{"compound": "Y5Pt3", "space_group": "No. 193", "method": "r2SCAN", "width of hyperbolic range [eV]": 0.00, "mean interband ε2 from 800 to 2500 nm": 44}
{"compound": "Sr2Zn3In6", "space_group": "No. 189", "method": "r2SCAN", "width of hyperbolic range [eV]": 0.00, "mean interband ε2 from 800 to 2500 nm": 34}
{"compound": "Y2NiRh3Ga4", "space_group": "P-4m2", "method": "r2SCAN", "width of hyperbolic range [eV]": 0.00, "mean interband ε2 from 800 to 2500 nm": 43}
{"compound": "Sr2Zn7Si", "space_group": "P-4m2", "method": "r2SCAN", "width of hyperbolic range [eV]": 0.00, "mean interband ε2 from 800 to 2500 nm": 35}
{"compound": "Yb2Ni3B6", "space_group": "No. 65", "method": "r2SCAN", "width of hyperbolic range [eV]": 0.00, "mean interband ε2 from 800 to 2500 nm": 44}
{"compound": "Ti4VRh3", "space_group": "No. 139", "method": "r2SCAN", "width of hyperbolic range [eV]": 0.00, "mean interband ε2 from 800 to 2500 nm": 57}
{"compound": "Zn15Ga", "space_group": "No. 187", "method": "r2SCAN", "width of hyperbolic range [eV]": 0.00, "mean interband ε2 from 800 to 2500 nm": 21}
{"compound": "Y3RuRh2", "space_group": "No. 123", "method": "r2SCAN", "width of hyperbolic range [eV]": 0.00, "mean interband ε2 from 800 to 2500 nm": 32}